Compound  Space group  System  Method  Remark  ε_s
YMoN₃  Ama2  -  PBEsol  doubtful  25.7
BaPtWO₆  P312  -  LDA  -  14.2
GeSnSSe  Cm  -  PBEsol  doubtful  53.8
Li₂Sc₂STe₃  C2  -  r²SCAN  -  8.1
CsRb₂Au₃Sb₂  R3̄m  same cell size and shape as CsRb₂Au₃As₂  PBEsol  doubtful  14.6
PbN₃Cl  P2₁/m  -  r²SCAN  -  42.5
RaCaBr₄  C2/m  -  r2SCAN+D4  -  16.4
CdMg3Se4  Pmm2  -  PBEsol+D3(BJ)  -  7.7